First-principles data

β-Si3N4(0001) with 6.0 NH2 and 6.0 NH per nm², band of the antisymmetric N-H stretch of hydrogen-bonded NH2 bonded to Ru and Si (one mode per cell) at the reacting site after the step Ru(dmbd)(CO)3 → Ru(dmbd)(CO)2* + CO (dmbd = 2,3-dimethylbutadiene), 1.5 nm² cell by r²SCAN+rVV10 (remark: such values missed their lab check in r2SCAN+rVV10; the product may have lower forms) → ν̃_harm 3481 cm-1, harmonic wavenumber with deuterium substituted for hydrogen 2553 cm-1
bare molybdenum (110) substrate, band of the rock of CH3 bonded to three Mo (the higher in wavenumber of 2 such; one mode per cell) at the reacting site after the step AlMe3 → AlMe2* + Me*, 1.1 nm² cell by DFT (PBEsol) (remark: such values missed their lab check in r2SCAN+rVV10; the product may have lower forms) → ν̃_harm 578 cm-1
α-cristobalite SiO$_2$(101) slab bearing 4.9 single silanols (≡Si-OH) per square nanometer of surface, band of the rock of CH3 bonded to Si (mixed with the antisymmetric Si-C stretch of CH3 bonded to Si; the 3rd highest in wavenumber of 3 such; 2 modes per cell) at the reacting site before the step O-SiMe3* + AlMe2(OiPr) → O-AlMe(OiPr)* + SiMe4 (earlier: SiMe3(NMe2) binds at O-H and loses NMe2 as HNMe2), 1.6 nm² cell by rev-vdW-DF2 (remark: such values missed their lab check in r2SCAN+rVV10) → intensity-weighted band centre (harmonic) 672 cm-1
cubic yttrium sesquioxide [Ia$\bar{3}$], defect pair of zirconium on the yttrium site and silicon on the yttrium site, charge 0, C1 symmetry, local vibrational mode: the highest of 3 by DFT (r2SCAN) (remark: its lab check passed, but had no case like this) → ν$_{harm}$ 757 cm-1, ω$_{harm}$ (defect ²⁸Si → ³⁰Si) 747 cm-1, ω$_{harm}$ (¹⁶O→¹⁸O, one O at 1.70 Å from defect Si) 745 cm-1
monoclinic hafnium(IV) oxide [P2$_1$/c], defect pair of a hydrogen interstitial defect and titanium on the hafnium site, charge 0, C1 symmetry, local vibrational mode: the 2nd highest of 3, a bend or wag of H across its bond to O by HSE06 at r²SCAN's lattice → ν$_{harm}$ 988 cm-1
otherwise H-covered Si(110), band of the antisymmetric C-H stretch of CH3 bonded to Ga (4 modes per cell) at the reacting site after the step Ga(CH3)3(g) → Ga(CH3)2* + CH3* (at two bonded surface atoms (bare Si and bare Si)), 1.3 nm² cell by DFT (PBEsol) (remark: the product may have lower forms) → intensity-weighted band centre (harmonic) 3037 cm-1
wurtzite aluminium nitride, defect pair of silicon on the aluminum site and boron on the aluminum site, charge -1, C1 symmetry, local vibrational mode: the highest of 4, mainly a stretch of N-Si by DFT (r2SCAN) → ν$_{harm}$ 973 cm-1, ω$_{harm}$ (defect ²⁸Si → ³⁰Si) 966 cm-1, harmonic frequency ω with nitrogen-15 substituted for one nitrogen-14 atom at a distance of 1.69 Å from the defect's silicon 951 cm-1
diamond-cubic germanium [Fd$\bar{3}$m], defect pair of a fluorine interstitial defect and substitutional indium, at the measured lattice, charge 0, C1 but nearly Cs symmetry, local vibrational mode: the 2nd highest of 2 by RPBE (remark: the cell may be too small) → harmonic wavenumber for a supercell of 64 lattice sites with single-k-point sampling 305 cm-1
amorphous Si$_2$N$_2$O with 1.7 NH$_2$/nm², 3.4 OH/nm² and 3.4 NH/nm², band of the bend of OH bonded to Si (mixed with the rock of NH2 bonded to Si; antisymmetric Si-N stretch of NH bonded to two Si; the 3rd highest in wavenumber of 3 such; one mode per cell), 1.2 nm² cell by DFT (PBEsol) (remark: such values missed their lab check in r2SCAN+rVV10; one small patch, and a learned potential made the glass) → ν̃_harm 829 cm-1
diamond (carbon), defect pair of a hydrogen interstitial defect and substitutional sulfur, charge +1, C3v symmetry, local vibrational mode: the highest of 2, mainly a stretch of S-H by RPBE at r²SCAN's lattice → ν$_{harm}$ 3075 cm-1
zincblende indium monophosphide, defect pair of silicon on the indium site and beryllium on the indium site, charge 0, Cs symmetry, local vibrational mode: the 12th highest of 12 found about its light atoms, in a phonon gap by DFT (r2SCAN) (remark: its lab check passed, but had no case like this; further local modes may be missing; the cell may be too small) → ν$_{harm}$ 205 cm-1, ω$_{harm}$ (defect ²⁸Si → ³⁰Si) 203 cm-1
HfZrO$_4$ (hafnium zirconate) [Pc], defect pair of scandium on the hafnium site and nitrogen on the oxygen site, polar orthorhombic phase, Hf and Zr in alternate (001) planes, charge 0, at a 3-fold site of O, C1 symmetry, local vibrational mode: the only one, mainly a stretch of O-N by PBEsol at r²SCAN's lattice (remark: its lab check passed, but had no case like this; may lie within the host's longitudinal optical band) → ν$_{harm}$ 823 cm-1
sphalerite zinc telluride, defect pair of a vacancy on the tellurium sublattice and nitrogen on the tellurium site, charge +1, Cs symmetry, local vibrational mode: the 3rd highest of 6 found about its light atoms, mainly a stretch of Zn-N by HSE06 at r²SCAN's lattice (remark: the structure may be metastable in r2SCAN; further local modes may be missing) → harmonic wavenumber for a supercell of 64 lattice sites with single-k-point sampling 485 cm-1
α-Al$_2$O$_3$(1$\bar{1}$02) (hydroxylated, terminal OH: 4.1 nm⁻², bridging OH: 4.1 nm⁻²), band of the bend of OH bonded to Al (4 modes per cell) at the reacting site before the step O-H* + HfCl4 → O-HfCl3* + HCl, 1.2 nm² cell by r²SCAN+rVV10 (remark: such values missed their lab check in r2SCAN+rVV10) → intensity-weighted band centre (harmonic) 758 cm-1, harmonic wavenumber with deuterium substituted for hydrogen 588 cm-1
cubic zinc monosulfide, defect pair of a hydrogen interstitial defect and aluminum on the zinc site, charge 0, C3v symmetry, local vibrational mode: the 2nd highest of 5, a bend or wag of H across its bond to Al, 2-fold degenerate by HSE06 at r²SCAN's lattice → harmonic wavenumber for a supercell of 64 lattice sites with single-k-point sampling 922 cm-1
2H-tungsten(IV) selenide [P6$_3$/mmc], defect pair of a hydrogen interstitial defect and molybdenum on the tungsten site, 2H polytype, at the measured lattice, charge +1, Cs symmetry, further mode above the host's phonon bands: the only one, largest on a Mo with 6 Se as neighbours by DFT (r2SCAN) → ν$_{harm}$ 329 cm-1
CuAu-I ordered GaInAs$_2$ [P$\bar{4}$m2], defect pair of a vacancy on the gallium sublattice and sulfur on the arsenic site, In and Ga in alternate (001) planes (the real alloy is mostly random), charge -2, Cs symmetry, local vibrational mode: the highest of 2, mainly a stretch of Ga-S by DFT (r2SCAN) → ν$_{harm}$ 288 cm-1, harmonic wavenumber for a supercell of 64 lattice sites with single-k-point sampling 291 cm-1, vibrational frequency in the harmonic approximation with the defect's sulfur-32 replaced by sulfur-34 282 cm-1
hexagonal lanthanum sesquioxide, defect pair of a vacancy on the lanthanum sublattice and nitrogen on the oxygen site, charge +4, at a 4-fold site of O, C1 symmetry, local vibrational mode: the 2nd highest of 6 by HSE06 at r²SCAN's lattice (remark: its lab check passed, but had no case like this) → ν$_{harm}$ 1420 cm-1
wurtzite gallium mononitride, defect pair of lithium on the gallium site and boron on the gallium site, charge -2, C1 symmetry, local vibrational mode: the highest of 8 found about its light atoms, mainly a stretch of N-B by HSE06 at r²SCAN's lattice (remark: further local modes may be missing) → ν$_{harm}$ 873 cm-1
bare rhodium (111) substrate, band of the skeletal bend at CH bonded to two C and Co (mixed with the antisymmetric Co-C stretch of CH bonded to two C and Co; 2 modes per cell) at the reacting site after the step CoCp(CO)2 → Co(C5H5)(CO)* + CO*, 1.0 nm² cell by DFT (PBEsol) (remark: such values missed their lab check in r2SCAN+rVV10; the product may have lower forms) → intensity-weighted band centre (harmonic) 571 cm-1
bare Ru(0001), band of the up-and-down vibration of H bonded to three Ru (one mode per cell) at the reacting site after the step OMe* → H2C=O* + H* (earlier: OMe is adsorbed alone), 1.0 nm² cell by rev-vdW-DF2 (remark: such values missed their lab check in r2SCAN+rVV10; the product may have lower forms) → ν̃_harm 1192 cm-1
MgO [Fm-3m], B on Mg's site next to Li on Mg's site, charge 0, Cs symmetry, local vibrational mode: the highest of 4 by PBEsol at r²SCAN's lattice (remark: its lab check passed, but had no case like this) → ν$_{harm}$ 1191 cm-1
tungstenite (tungsten(IV) sulfide) [P6$_3$/mmc], defect pair of a hydrogen interstitial defect and niobium on the tungsten site, 2H polytype, at the measured lattice, charge 0, C2v symmetry, local vibrational mode: the highest of 5 by DFT (r2SCAN) → ν$_{harm}$ 1618 cm-1, wavenumber ν̃ in the harmonic approximation for ²H on the defect's H site 1147 cm-1
p(2×2)-O on Ir(111) at a quarter monolayer in fcc hollows, band of the bend of CH bonded to two C and Ru (mixed with the C-C stretch of CH bonded to two C and Ru; the highest in wavenumber of 7 such; 3 modes per cell) at the reacting site after the step RuCp2 → C10H9Ru* + H* (RuCp2 dissociates at a C-H bond of a ring), 1.0 nm² cell by rev-vdW-DF2 (remark: such values missed their lab check in r2SCAN+rVV10; the product may have lower forms) → intensity-weighted band centre (harmonic) 1389 cm-1
amorphous InGaZnO4 with 6.9 OH per nm², band of the O-H stretch of OH bonded to Al and Zn (one mode per cell) at the reacting site after the step O-AlCl2* + H2O → O-AlCl(OH)* + HCl (earlier: AlCl3 monomer binds at O-H and loses Cl as HCl), 1.2 nm² cell by rev-vdW-DF2 (remark: such values missed their lab check in r2SCAN+rVV10; one small patch, and a learned potential made the glass; the product may have lower forms) → ν̃_harm 3682 cm-1
monoclinic gallium sesquioxide, defect pair of zinc on the gallium site and silicon on the gallium site, charge 0, at a 4-fold site of Ga, C1 symmetry, local vibrational mode: the highest of 4, mainly a stretch of O-Si by HSE06 at r²SCAN's lattice (remark: its lab check passed, but had no case like this) → ν$_{harm}$ 944 cm-1
zincblende gallium monoarsenide, defect pair of oxygen on the arsenic site and nitrogen on the arsenic site, charge +1, Cs symmetry, local vibrational mode: the 6th highest of 6 by DFT (r2SCAN) (remark: may lie within the host's longitudinal optical band) → ν$_{harm}$ 288 cm-1